Calculated properties

Q: What does DFT-r2SCAN give for Cu_i in GaP (remark: the spin is unsure; a lower state may be missing)?
A: The no. of unpaired electrons for defect charge +1 is 0.0, the no. of unpaired electrons for defect charge 0 is 1 and the on-site magnetic moment of Cu in the 0 charge state, integrated over the PAW sphere is 0.11 μB.

Task: estimate the DFT-r2SCAN result for B_O in c-In2O3.
Answer: no. of unpaired electrons for defect charge +5 0.0, no. of unpaired electrons for defect charge +4 1, no. of unpaired electrons for defect charge +3 0.0 and on-site magnetic moment of B in the +4 charge state, integrated over the PAW sphere 0.00 μB

Task: estimate the DFT-r2SCAN result for W_i in alpha-Ga2O3 (remark: the spin is unsure; a lower state may be missing).
Answer: no. of unpaired electrons for defect charge +6 0.0, no. of unpaired electrons for defect charge +5 1, no. of unpaired electrons for defect charge +4 0.0, no. of unpaired electrons for defect charge +3 1, no. of unpaired electrons for defect charge +2 2 and on-site magnetic moment of W in the +5 charge state, integrated over the PAW sphere 0.71 μB

Task: estimate the DFT-r2SCAN result for C_Ge in argutite (GeO2).
Answer: no. of unpaired electrons for defect charge +4 0.0, no. of unpaired electrons for defect charge +3 1, no. of unpaired electrons for defect charge +2 0.0, no. of unpaired electrons for defect charge +1 1 and no. of unpaired electrons for defect charge 0 0.0